formula  space group  functional  remark  ΔE_mix vs. Immm BaIr2Ga5 and Immm BaRh2Ga5 [meV/atom]
monoclinic Ga10RhIr3Ba2  Cm, no. 8  r²SCAN  doubtful: the cell and its end members may not have kept one structure  -0.178